First-principles data

With GGA-PBEsol, we obtain for a (110)-oriented cubic La₃ZrO surface (space group Pm-3m, #221) (remark: perhaps lowered by a distortion) a γ_surf of 1.1 J m-2.

With r²SCAN, we obtain for the (11-23) surface of K2CO3 (space group P63/mmc) a γ_surf of 0.4 J m-2.

With GGA-PBEsol, we obtain for the (112) surface of HfZnAl (space group Imma) a γ_surf of 1.9 J m-2.

Calculations on a (100)-oriented orthorhombic ScFe₄Si₂ surface (space group Pnnm, #58) with r²SCAN yield a γ_surf of 2.3 J m-2.

With r2SCAN+rVV10, we obtain for a (010)-oriented monoclinic Pb₁₅CrS₄₈ surface (space group Cm, #8) (remark: perhaps lowered by a distortion) a γ_surf of 0.6 J m-2.

With r²SCAN, we obtain for a (221)-oriented Cu3Au-type ZrPt₃ surface a γ_surf of 2.1 J m-2.

With r²SCAN, we obtain for a (110)-oriented tetragonal Y₄TiN₅ surface (space group I4/mmm, #139) a γ_surf of 0.9 J m-2.

With r²SCAN, we obtain for a (10-1)-oriented triclinic Ba₂₄CrZr₅O₃₆ surface (space group P-1, #2) (remark: may be polar) a γ_surf of 0.7 J m-2.

With r²SCAN, we obtain for the (10-17) surface of Li2Ta4O11 (space group R-3c) a γ_surf of 1.2 J m-2.

With r2SCAN+rVV10, we obtain for the (11-20) surface of SeF6 (space group R-3) a γ_surf of 0.1 J m-2.

With r²SCAN, we obtain for a (130)-oriented orthorhombic ZrTi₂Bi surface (space group Cmcm, #63) a γ_surf of 1.2 J m-2.

With r²SCAN, we obtain for a (310)-oriented tetragonal Al₂TeSe₂ surface (space group I4₁md, #109) a γ_surf of 0.5 J m-2.